Simulation summary

| Formula | Space group | System | Method | Remark | Result |
|---|---|---|---|---|---|
| silver indium gallium telluride (Ag2InGaTe4) | I-4 | at 8 GPa | rev-vdW-DF2 | doubtful: the pseudopotential, basis or grid may have caused an error; without LO-TO splitting | highest-frequency Γ mode without LO–TO splitting 221 cm⁻¹ |
| FeAu5 intermetallic | Cmmm | - | PBEsol | - | mean atomic volume 16.3 Å3/atom |
| indium gallium aluminum phosphide (InGa2Al2P5) | Cm | - | PBEsol | doubtful | conduction-band effective mass 0.36 m_e |
| Ca4Zn2NiRu3 | Cm | - | PBEsol | - | electronic DOS in a window of about ±0.4 eV centered on the Fermi energy 0.630 states/eV per atom; modulus of rigidity (Hill average) 37.23 GPa; polycrystalline Young's modulus (Hill) 96.86 GPa; highest Γ-point phonon frequency of the simulation cell 252.4 cm⁻¹; energy of mixing ΔE_mix (reference states: Ca2ZnNi2 and Ca2ZnRu2, both in space group Immm) 29.3 meV atom⁻¹; ν (Hill average) 0.301 |
| K2MgGeSe4 | I-42m | +3.6% biaxial strain in the (110) plane, other dimensions held | r²SCAN | without LO-TO splitting | highest-frequency Γ mode without LO–TO splitting 291 cm⁻¹ |
| PbLaZnNbO6 | R3 | - | r²SCAN | - | hole effective mass (harmonic mean over directions) 2.126 m_e; modulus of rigidity (Hill average) 48.82 GPa; polycrystalline Young's modulus (Hill) 129.0 GPa; ν (Hill average) 0.321; polycrystalline longitudinal sound velocity 4.930 km/s |
| Ba2BiSbO6 | R-3 | on the lattice of Sr2BiSbO6 | HISS | without LO-TO splitting | highest-frequency Γ mode without LO–TO splitting 799 cm⁻¹ |
| cesium potassium zinc selenide (CsK3Zn2Se4) | Cm | - | BLYP | - | conduction-band effective mass 0.25 m_e |
| NbOClBr2 | C2 | - | r²SCAN+D3(BJ) | - | formation energy from the elements -1.80 eV per atom |
| Na2LaBiTeS3 | Pm | - | OFR2 | doubtful | conduction-band effective mass 0.33 m_e |
| Ba3MoO6 | C2/m | +2% biaxial strain in the (010) plane, other dimensions held | r²SCAN+D3(BJ) | without LO-TO splitting | highest-frequency Γ mode without LO–TO splitting 741 cm⁻¹ |
| Ca3Se2Te | P-3m1 | at 1 GPa | DD-PBE0 | - | calculated lowest direct bandgap 3.311 eV |